compound & symmetry & case & method & remark & result \\
\hline
Al (aluminum) & Fm-3m & zirconium–vacancy pair (V$_{Al}$–Zr$_{Al}$), lowest-energy structure on the migration pathway & r²SCAN & the same calculation in PBEsol missed its lab check & relaxation volume 5.1 Å^3 \\
zincblende indium phosphide & - & hydrogen–nitrogen complex (H$_{i}$–N$_{P}$), lowest-energy configuration for each charge state & DD-r²SCAN & - & relaxation volume in charge state 0 -6.5 Å^3; rate of change of formation energy with (001) in-plane biaxial tensile strain at charge 0 26 meV/%; strain sensitivity of the defect formation energy under [110] uniaxial tensile stress, signed minimum over orientations (q = 0) -23 meV/%; rate of change of the formation energy with uniaxial-stress tensile strain along [110], q = 0, highest value over orientations 49 meV/% \\
alpha-quartz SiO2 & P3221 & Os on Si's site, in its lowest form at each charge & r²SCAN & the spin is unsure; not checked against measurements & relaxation volume in charge state 0 9.5 Å^3; rate of change of formation energy with (001) in-plane biaxial tensile strain at charge 0 -6 meV/%; strain sensitivity of the defect formation energy under [100] uniaxial tensile stress, signed minimum over orientations (q = 0) -19 meV/%; rate of change of the formation energy with uniaxial-stress tensile strain along [100], q = 0, highest value over orientations 25 meV/% \\
4H-silicon carbide & - & vacancy–fluorine complex (V$_{C}$–F$_{C}$), lowest-energy configuration for each charge state & HSE & not checked against measurements & relaxation volume for q = -1, E$_F$ at the VBM 3.6 Å^3; charge-state -1 relaxation volume, Fermi level pinned to the conduction band edge 3.2 Å^3; ∂E^f/∂ε$_{biax}$, (001) plane, tensile ε > 0, q = -1, E$_F$ = VBM -60 meV/%; dE_f/dε for uniaxial stress ∥ [100] (ε > 0 in tension, q = -1, E$_F$ = E$_{VBM}$, min. over orientations) -102 meV/%; max. dE_f/dε over orientations (uniaxial stress ∥ [100], tensile ε > 0, q = -1, E$_F$ = E$_{VBM}$) 26 meV/% \\
Au & Fm-3m & Pd on Au's site at the coherent twin boundary on (111) & r²SCAN (VASP) & - & relaxation volume far from the fault -2.6 Å^3 \\
rock-salt TiC & Fm-3m & N on C's site next to a vacancy of C, in the lowest form on its migration path & RPBE & a rival form or path lies close; not checked against measurements & relaxation volume -0.4 Å^3 \\
zincblende Si$_{0.5}$Ge$_{0.5}$ & - & yttrium substituting for silicon, ordered alloy, ground-state structure in each charge state & HSE & not checked against measurements & relaxation volume for q = +1, E$_F$ at the VBM 13.4 Å^3; charge-state +1 relaxation volume, Fermi level pinned to the conduction band edge 10.6 Å^3; minimum dE_f/dε over defect orientations for biaxial tensile strain in the (001) plane, q = +1, E$_F$ at the VBM -161 meV/%; (dE_f/dε_∥)_max over orientations, (001) biaxial strain, tension positive, q = +1, E$_F$ = E$_{VBM}$ -57 meV/%; dE_f/dε for uniaxial stress ∥ [110] (ε > 0 in tension, q = +1, E$_F$ = E$_{VBM}$, min. over orientations) -105 meV/%; max. dE_f/dε over orientations (uniaxial stress ∥ [110], tensile ε > 0, q = +1, E$_F$ = E$_{VBM}$) -28 meV/% \\
Mo$_3$Si (trimolybdenum silicide) & Pm-3n & aluminum substituting for molybdenum & r²SCAN & - & relaxation volume V$_{rel}$ calculated with a supercell of 216 lattice sites -0.1 Å^3; shortest defect–Mo distance 2.45 Å; Q$_{Bader}$(Al), defect atom 2.02 e \\
monoclinic ZrO2 & P21/c & C on O's site next to N on O's site, in its lowest form at each charge & r²SCAN & not checked against measurements & relaxation volume for q = +2, E$_F$ at the VBM 1.5 Å^3; charge-state +2 relaxation volume, Fermi level pinned to the conduction band edge 1.8 Å^3 \\
anatase (titanium dioxide) & - & copper substituting for titanium, lowest-energy configuration for each charge state & HSE & not checked against measurements & relaxation volume for q = -1, E$_F$ at the VBM -0.7 Å^3; charge-state -1 relaxation volume, Fermi level pinned to the conduction band edge -0.5 Å^3 \\
fcc copper & - & substitutional zinc atom & GGA-PBEsol & this method missed its lab check & relaxation volume 1.8 Å^3; formation energy sensitivity to equibiaxial tensile strain in the (111) plane, ∂E$_{form}$/∂ε -25 meV/%; strain derivative of the defect formation energy under uniaxial tension along [100] -3 meV/% \\
NiSi (nickel monosilicide) & Pnma & silicon-site vacancy & r²SCAN & - & relaxation volume V$_{rel}$ calculated with a supercell of 192 lattice sites -5.1 Å^3; vacancy-to-nearest-Ni distance 2.25 Å \\
rutile GeO2 & P42/mnm & N on O's site, in its lowest form at each charge & r²SCAN & not checked against measurements & relaxation volume in charge state 0 2.1 Å^3 \\
polar orthorhombic hafnia & Pca2$_1$ & yttrium substituting for hafnium, lowest-energy configuration for each charge state & HSE & not checked against measurements & relaxation volume for q = -1, E$_F$ at the VBM 7.1 Å^3; charge-state -1 relaxation volume, Fermi level pinned to the conduction band edge 5.7 Å^3; ∂E^f/∂ε$_{biax}$, (001) plane, tensile ε > 0, q = -1, E$_F$ = VBM -129 meV/%; slope of defect formation energy vs. tensile strain, uniaxial stress along [100], charge -1, Fermi level at the valence band edge -16 meV/% \\
β-Si3N4 & P63/m & O on N's site next to a vacancy of Si, in its lowest form at each charge & HSE & not checked against measurements & relaxation volume for q = -3, E$_F$ at the VBM 4.2 Å^3; charge-state -3 relaxation volume, Fermi level pinned to the conduction band edge -2.4 Å^3; ∂E^f/∂ε$_{biax}$, (001) plane, tensile ε > 0, q = -3, E$_F$ = VBM -44 meV/%; dE_f/dε for uniaxial stress ∥ [100] (ε > 0 in tension, q = -3, E$_F$ = E$_{VBM}$, min. over orientations) -75 meV/%; max. dE_f/dε over orientations (uniaxial stress ∥ [100], tensile ε > 0, q = -3, E$_F$ = E$_{VBM}$) 48 meV/% \\
diamond cubic Si & Fd-3m & interstitial Pt, in its lowest form at each charge & HSE & - & relaxation volume for q = +1, E$_F$ at the VBM 14.8 Å^3; charge-state +1 relaxation volume, Fermi level pinned to the conduction band edge 11.9 Å^3; minimum dE_f/dε over defect orientations for biaxial tensile strain in the (001) plane, q = +1, E$_F$ at the VBM -130 meV/%; (dE_f/dε_∥)_max over orientations, (001) biaxial strain, tension positive, q = +1, E$_F$ = E$_{VBM}$ -81 meV/%; dE_f/dε for uniaxial stress ∥ [110] (ε > 0 in tension, q = +1, E$_F$ = E$_{VBM}$, min. over orientations) -69 meV/%; max. dE_f/dε over orientations (uniaxial stress ∥ [110], tensile ε > 0, q = +1, E$_F$ = E$_{VBM}$) -21 meV/% \\
Mo & Im-3m & Sb on Mo's site & GGA-PBEsol & this method missed its lab check & relaxation volume 3.6 Å^3; formation energy sensitivity to equibiaxial tensile strain in the (110) plane, ∂E$_{form}$/∂ε -69 meV/%; strain derivative of the defect formation energy under uniaxial tension along [100] -31 meV/% \\
CaSi2 & R-3m & interstitial Cl & r²SCAN & a host atom left its site as it relaxed & relaxation volume V$_{rel}$ calculated with a supercell of 192 lattice sites 26.2 Å^3; shortest defect–Ca distance 2.51 Å; Q$_{Bader}$(Cl), defect atom -0.84 e \\
HfZrO4 & Pc & F on O's site next to Si on Hf's site, an ordered alloy, in its lowest form at each charge & DD-r²SCAN & not checked against measurements & relaxation volume for q = +1, E$_F$ at the VBM 4.5 Å^3; charge-state +1 relaxation volume, Fermi level pinned to the conduction band edge 6.7 Å^3; ∂E^f/∂ε$_{biax}$, (001) plane, tensile ε > 0, q = +1, E$_F$ = VBM -92 meV/%; slope of defect formation energy vs. tensile strain, uniaxial stress along [100], charge +1, Fermi level at the valence band edge -80 meV/% \\
hexagonal lanthana & P-3m1 & vacancy–zinc complex (V$_{La}$–Zn$_{La}$), lowest-energy structure on the migration pathway & HSE & the pair may not be bound; a rival form or path lies close; not checked against measurements & relaxation volume for q = -4, E$_F$ at the VBM 5.9 Å^3; charge-state -4 relaxation volume, Fermi level pinned to the conduction band edge 2.6 Å^3 \\
B4 zinc oxide & - & vacancy–aluminum complex (V$_{Zn}$–Al$_{Zn}$), lowest-energy structure on the migration pathway & HSE & a rival form or path lies close; not checked against measurements & relaxation volume for q = -1, E$_F$ at the VBM -2.7 Å^3; charge-state -1 relaxation volume, Fermi level pinned to the conduction band edge -5.3 Å^3 \\
bcc niobium & - & copper–vacancy pair (V$_{Nb}$–Cu$_{Nb}$), lowest-energy structure on the migration pathway & GGA-PBEsol & this method missed its lab check & relaxation volume -13.8 Å^3 \\
cubic diamond (carbon) & - & substitutional technetium atom, lowest-energy configuration for each charge state & DD-r²SCAN & - & relaxation volume in charge state 0 13.2 Å^3; biaxial strain coefficient of the defect formation energy ((001) plane, tensile positive), lowest value over all orientations, charge state 0 -714 meV/%; upper bound over defect orientations of the formation energy change per unit tensile biaxial strain in the (001) plane, defect charge 0 -639 meV/%; strain sensitivity of the defect formation energy under [110] uniaxial tensile stress, signed minimum over orientations (q = 0) -353 meV/%; rate of change of the formation energy with uniaxial-stress tensile strain along [110], q = 0, highest value over orientations -316 meV/% \\
InGaZnO4 & P2/m & Tc on Ga's site, with its cations ordered, in its lowest form at each charge & DD-r²SCAN & not checked against measurements & relaxation volume in charge state 0 7.2 Å^3 \\